The Mössbauer signal from 193Ir nuclei in intermetallic Mg3Ir2Al7 in C2/c was studied in r²SCAN, where its iridium isomer shift referenced to metallic iridium equals 0.47 mm/s.